DFT results

crystal & system & method & remark & shortest edge of the pseudocubic cell [Å] & middle edge of the pseudocubic cell [Å] & longest edge of the pseudocubic cell [Å] \\
\hline
HfO$_{2}$:Sc (Pca2₁, 6.25% cation-site substitution, 1.56% of O sites vacant for charge balance) & epitaxial constraint: polar phase (111), biaxial strain 0%, orientation of lowest energy for this phase, 1 SQS, Hf$_{30}$Sc$_{2}$O$_{63}$ & DFT (r2SCAN) & not checked against measurements & 5.037 & 5.068 & 5.237 \\
P42/nmc tetragonal Hf$_{0.5}$Zr$_{0.5}$O$_{2}$:(La,H), La on 3.12% of cation sites, H on 1.56% of anion sites & stress-free, Zr$_{16}$Hf$_{15}$LaO$_{63}$H SQS supercell, one configuration & r2SCAN+rVV10 & not checked against measurements & 5.084 & 5.092 & 5.202 \\